DFT results

ZrTaIr2Si2 (Pmn21, No. 31), (100) surface, film 5.8 angstroms in thickness | r2SCAN | DOS within ~0.2 eV of EF 0.780 states/eV per atom
bcc Fe (Im-3m, No. 229) | LDA | DOS within ~0.2 eV of EF 0.917 states/eV per atom | Fermi velocity averaged over the Fermi surface 4.127 10⁵ m/s | spin polarization near the Fermi level 44.29 % | largest atomic spin magnetic moment 2.226 Bohr magnetons; vs experimental value: ordered moment = 2.2 μB (for Fe, polarized neutron diffraction)
TiTaSi2 (Immm), (010) surface, 6.8 Å film | PBE | DOS within ~0.2 eV of EF 0.831 states/eV per atom
PdAsSe (P213, No. 198), (110) surface, film 12.9 angstroms in thickness | r2SCAN | DOS within ~0.2 eV of EF 0.386 states/eV per atom
Pt2GeSi (Pmc21), (010) surface, 18.3 Å film | PBE | DOS within ~0.2 eV of EF 0.385 states/eV per atom
orthorhombic WP, (100) surface, film 8.6 angstroms in thickness | PBE | DOS within ~0.2 eV of EF 0.560 states/eV per atom
CaNiPI (R3m) | PBE+D3(BJ) | DOS within ~0.2 eV of EF 0.809 states/eV per atom | spin polarization near the Fermi level 4.81 % | largest atomic spin magnetic moment 0.312 Bohr magnetons
W2GeSi3 (Amm2, No. 38) | PBEsol (remark: doubtful) | DOS within ~0.2 eV of EF 0.115 states/eV per atom
fcc Cu | AM05 | DOS within ~0.2 eV of EF 0.302 states/eV per atom | Fermi velocity averaged over the Fermi surface 10.77 10⁵ m/s
Ni2B (I4/mcm, No. 140), (101) surface, film 4.9 angstroms in thickness | LDA (remark: doubtful) | DOS within ~0.2 eV of EF 0.562 states/eV per atom
1T-TiSe2 (P-3m1, No. 164), freestanding sheet, 2-layer | optB88-vdW | DOS within ~0.2 eV of EF 0.245 states/eV per atom
Ti4C3N (R-3m, No. 166), (11-20) surface, film 4.6 angstroms in thickness | r2SCAN | DOS within ~0.2 eV of EF 0.444 states/eV per atom